Computed values

Crystal  Space group  System  Functional  Remark  Result  observed
WC-type ruthenium monoboride  -  -  OFR2  -  cell volume per atom 10.0 Å³/atom  -
SO2 (sulphur dioxide)  Aea2  +0.8% uniaxial deformation along [100]  HSE06+BSE  -  E_b^exc of the direct-exciton ground state 4.129 eV; lowest dipole-allowed exciton energy 3.657 eV; threshold energy for strong absorption (10 per micrometer) 3.628 eV  -
ZnTe (zinc telluride)  R3m  -  MS2  -  harmonic average of the effective mass of holes over crystal directions 0.254 mₑ  ZnTe (zincblende, F-43m): hole mass = 0.65 m_e (300 K)
Hf4Ag3AuCu16  P-43m  -  DFT-PBEsol  -  DOS near E_F (about ±0.4 eV) 0.436 states/eV per atom  -
La4Zn2In  R-3m  -  PET-MAD-S 1.6 (machine-learned potential)  -  formation energy -0.31 eV atom⁻¹  -
CoNi2Sn4  R-3m  -  MACE-MPA-0 (machine-learned potential)  -  formation energy -0.12 eV atom⁻¹  -
MgGa2SnN4  Pmm2  -  HLE17  -  computed minimum direct band gap 0.958 eV  -
Sc4RhCo2Hg  R-3m  +2.4% isotropic strain within the (0001) plane  DFT-PBEsol  -  DOS near E_F (about ±0.2 eV) 0.667 states/eV per atom; spin polarization near the Fermi level -4.36 %; highest spin magnetic moment among all atomic sites 0.529 μB; E_strain 10.37 meV per atom; average in-plane normal stress (+ tensile, − compressive) 4.062 GPa  -
ordered Rb0.5Na0.5CuH2  F-43m  -  DFT-HSE06  -  effective mass of electrons 0.57 mₑ  -
BaLaTi2N5  P4/mmm  +0.5% uniaxial strain along [001]  DFT-r2SCAN  -  a-axis lattice constant 3.972 Å; c 8.181 Å; mass per unit volume 5.687 g/cc; average distance from each atom to its closest neighbor 2.148 Å; shortest bond length from N to its first coordination sphere 1.909 Å; maximum first-shell N–neighbour separation r_max 2.047 Å  -
Fe2TeS6  P4_2/mnm  at p = 10 GPa  DFT-PBEsol  -  DOS near E_F (about ±0.4 eV) 0.644 states/eV per atom; spin polarization near the Fermi level -10.96 %; highest spin magnetic moment among all atomic sites 0.992 μB  -
calcium ferrite-type CaAl2O4  -  at p = 16 GPa  DFT-r2SCAN  -  harmonic average of the effective mass of holes over crystal directions 1.364 mₑ  -
Mo4Co3Ir  Pmm2  at p = 2 GPa  SCAN+rVV10  -  DOS near E_F (about ±0.2 eV) 0.872 states/eV per atom  -
Ta4ZrC4  I4/m  -  DFT (LDA)  -  computed band gap E_g 0.00 eV  -
Sc4Ag2MgAl  R-3m  +0.75% uniaxial deformation along [11-20]  DFT-r2SCAN  -  DOS near E_F (about ±0.2 eV) 0.831 states/eV per atom; E_strain 0.322 meV per atom; applied uniaxial stress (σ > 0 for tension) 0.641 GPa  -
CsIrF6  R-3m  +0.75% uniaxial deformation along [0001]  vdW-DF-C09  -  computed band gap E_g 0.00 eV  -
NiAuPd3In  P-6m2  -  RPA@r²SCAN  -  formation energy -0.21 eV atom⁻¹  -
Ti3RuCoCu  I4/mmm  I4/mmm-ordered, unlike-pair fraction 80%  MACE-MPA-0 (machine-learned potential)  -  configurational energy (P4mm ordering taken as zero) 9.081 meV per atom  -
MnGeSe3  Cmcm  -  MGGAC  -  magnetic moment per atom 0.75 μ_B/atom  -
Bi4Te2S  R-3m  -  PET-OMat-S+D3(BJ) (machine-learned potential)  -  frequency of the lowest Γ-point optical mode (negative values denote imaginary frequencies) 32.51 1/cm  -
Ta2NbMo3  R-3m  -  LDA (VWN)+SOC  -  DOS near E_F (about ±0.2 eV) 0.831 states/eV per atom  -
Zr2VCo2Cu  P-1  -  PET-OMat-S (machine-learned potential)  -  configurational energy (C2/m ordering taken as zero) 0.122 meV per atom  -
SnPbGe3Si  Cm  Cm-ordered, unlike-pair fraction 57%  DFT-PBEsol  doubtful: it relaxed to a cell whose proportions differ from the given one's by over 8%  cell volume per atom 26.8 Å³/atom  -
cotunnite (lead(II) chloride)  -  shear strain of +2.25% between the [010] and [100] directions  DFT-PBEsol  -  frequency of the lowest Γ-point optical mode (negative values denote imaginary frequencies) 23.82 1/cm; direction-averaged optical dielectric constant 5.197; long-wavelength index of refraction (isotropic average) 2.280  unstrained PbCl2 (Pnma): electronic permittivity = 4.5 (square of refractive index), refractive index = 2.199 (298 K)